According to rev-vdW-DF2, the CH₂CH₂C(O)CHCCCH adsorbate on Ir(100) has a shortest adsorbate-to-substrate C–Ir bond distance of 2.08 angstrom, a shortest adsorbate-to-substrate O–Ir bond distance of 2.02 angstrom, a maximum C–C bond distance in the adsorbate of 1.53 angstrom and an adsorbate C–O bond length of 1.35 angstrom.